Calculated properties

ReTe2 (space group P-1)
functional: r2SCAN+rVV10
shear modulus μ: 30.2 GPa
elastic modulus (E): 73.7 GPa
Poisson's ratio: 0.22
volumetric mass density: 9.47 g cm⁻³
bulk modulus: 31.0 GPa
universal anisotropic index: 5.6
measured: ReTe2 (orthorhombic, Pbca): density = 9.712 g/cm³ (X-ray density)

SmAgS2 (space group P43212)
functional: DFT-HSE06
remark: 4f levels left out
calculated band gap: 2.8 eV

C22H30CdCl2N10O6S2 (space group P-1)
functional: r2SCAN+rVV10 shifted to the HSE06 gap
static index of refraction (electronic only): 1.89
ε∞: 3.56
index of refraction n for 589 nm light: 2.06
long-wavelength birefringence: 0.596
optical anisotropy Δn (589 nm): 0.931
optical absorption edge at 1 μm⁻¹ (direct transitions only): 2.79 eV

Ba3Mg4Au4 (space group Immm)
functional: DFT-r2SCAN
elastic tensor component C11: 66.5 GPa
elastic tensor component C12: 40.9 GPa
elastic tensor component C13: 28.8 GPa
elastic tensor component C22: 59.1 GPa
elastic tensor component C23: 23.2 GPa
elastic tensor component C33: 66.9 GPa

Sr2PtAl7 (space group P-4m2)
functional: DFT-r2SCAN
density of states at the Fermi energy including spin-orbit interaction: 0.34 per eV per atom

KAgFe2I8 (space group P-3)
functional: r2SCAN+U+rVV10
electric field gradient Vzz at K: -0.054 ×10²¹ V/m²
ηQ(K): 0.57
modulus of the potassium nuclear quadrupole coupling e²Qq/h: 0.078 MHz
highest-frequency K NQR line: 0.041 MHz
electric field gradient Vzz at Ag: -0.68 ×10²¹ V/m²
ηQ(Ag): 0.17

C10H18CaCl2F2N2O4 (space group P21)
functional: r2SCAN + SOC
valence-band spin splitting Δv: 0.00 meV
CB spin splitting: 0.00 meV

AgIrBr6 (space group C2/m)
functional: r2SCAN+rVV10
Bader volume averaged over Ag sites: 19.5 Å^3
Bader volume averaged over Ir sites: 15.9 Å^3
Bader volume averaged over Br sites: 31.5 Å^3

Cu12Zn3Ge (space group P4/mmm)
functional: DFT-r2SCAN
bare plasma frequency ωpl: 7.39 eV
root mean square (RMS) electron velocity on the Fermi surface: 9.35 ×10⁵ m/s
ρ0 × λ: 8.70 ×10⁻¹⁶ Ω m²
ωp,min: 7.00 eV
maximum Drude plasma frequency: 7.58 eV
resistivity × MFP along the best axis: 8.31 ×10⁻¹⁶ Ω m²

KMnVCl6 (space group P312)
functional: r2SCAN+U+rVV10 shifted to the HSE06 gap
ordinary-ray index of refraction at a wavelength of 589 nm: 1.82
nc(589 nm): 1.75

KF4 (space group P4/mbm)
functional: r2SCAN shifted to the HSE06 gap
optical absorption edge at 1 μm⁻¹ (direct transitions only): 4.06 eV
calculated absorption onset energy minus bandgap: 0.03 eV
optical absorption edge at 10 μm⁻¹ (direct transitions only): 4.64 eV
589 nm absorption coefficient due to k-conserving transitions: 0.00 per μm
ideal PCE at 0.5 μm absorber thickness (direct transitions only): 0.0 %

RbKSbF5 (space group Cmcm)
functional: r2SCAN+rVV10
conduction-band effective mass along c: 1.1 mₑ
conduction-band effective mass along a: 1.5 mₑ
me* along b: 1.7 mₑ

HfTaMo (space group I4mm)
functional: DFT-r2SCAN
bare plasma frequency ωpl: 5.18 eV
root mean square (RMS) electron velocity on the Fermi surface: 3.89 ×10⁵ m/s
ρ0 × λ: 7.93 ×10⁻¹⁶ Ω m²
ωp,min: 3.68 eV
maximum Drude plasma frequency: 5.78 eV
resistivity × MFP along the best axis: 6.34 ×10⁻¹⁶ Ω m²

LaMgPtZn2 (space group Imm2)
functional: DFT-r2SCAN
elastic tensor component C11: 97.8 GPa
elastic tensor component C12: 69.6 GPa
elastic tensor component C13: 66.8 GPa
elastic tensor component C22: 95.0 GPa
elastic tensor component C23: 56.0 GPa
elastic tensor component C33: 106 GPa

La2LuRhO6 (space group P21/c)
functional: DFT-r2SCAN
Rh–O nearest-neighbor distance: 2.06 Å
Lu–O nearest-neighbor distance: 2.17 Å
La–O nearest-neighbor distance: 2.40 Å

La2Pd4Ga3 (space group Cmce)
functional: DFT-r2SCAN
CIELAB lightness L*: 76
CIELAB a*: 2
b*: 4
metric chroma C*ab: 4